Computed values

Li$_4$SnS$_4$ [I$\bar{4}$2m, No. 121] by r2SCAN meta-GGA → density 2.37 g/cm3, E$_{compound}$ − E$_{competing}$ phases 42 meV/atom, E$_{coh}$ 3.54 eV per atom [experiment: Li4SnS4 (orthorhombic, Pnma): density = 2.6 g/cm³ (100 K, X-ray density)]
CdAs$_2$Te$_2$ [C222$_1$, No. 20] by HSE06 hybrid DFT → calculated direct band gap 1.71 eV
EuIrAl4Si2 [P4/mmm] by DFT (PBE) → incompressibility 96 GPa
BaMg$_2$As$_2$ [I4/mmm, No. 139] by r2SCAN+rVV10 → mean atomic volume 26 Å^3/atom
Hf$_2$HgS [R$\bar{3}$m, No. 166] by r2SCAN meta-GGA → formation energy per atom -0.8 eV per atom
MoNi$_8$ [P$\bar{3}$1m, No. 162] by DFT (PBE) → magnetic moment 0.0 Bohr magnetons per atom
NaRh$_2$As$_2$ [I4/mmm, No. 139] by r2SCAN meta-GGA → mean atomic volume 19 Å^3/atom
Ra2YPaO6 [I4/m], temperature: 1600 by PET-MAD → linear thermal expansivity α averaged over 300–1600 K in MD with a foundation potential 9.5 ppm/°C, axial CTE anisotropy α$_{max}$ − α$_{min}$ (300–1600 K, universal MLIP MD) 0.3 ppm/°C